First-principles data

r2SCAN-D4 run on Ag on B in CHA-type silica with 1 Ge finished: binding of CO = 94.8 kJ/mol, binding of CO2 = 39.6 kJ/mol, density = 1.85 g/cm³, largest sphere that passes = 3.1 Å